r²SCAN run on amorphous InGaZnO4 quenched at 270 K/ps, O atom (bonded to 3 In and 1 Zn; 2.89 Å from the defect) at an O vacancy (charge +2; the missing O was bonded to 2 In and 2 Zn; nearest metals In at 2.4 Å, Zn at 2.4 Å, In at 2.4 Å, Zn at 2.5 Å and Zn at 3.2 Å) (remark: such values missed their lab check; a learned potential made the glass) finished: oxygen-17 quadrupolar coupling C_Q = 3.57 MHz, ηQ = 0.68